C6 Ge1 Si5 (Cm) was studied in PBEsol, where its Ge-site bond length averaged over the 4 nearest neighbours equals 1.951 angstrom.

Within PBE, Ge2CdZnO4 (Pm) is found to have a Ge-site bond length averaged over the 4 nearest neighbours of 2.136 angstrom.

Within r²SCAN, germania (GeO2) (C2/c) is found to have a Ge-site bond length averaged over the 4 nearest neighbours of 1.742 angstrom.

Ge1 Mg1 O4 Zn2 (Cm) was studied in PBE, where its Ge-site bond length averaged over the 4 nearest neighbours equals 2.218 angstrom.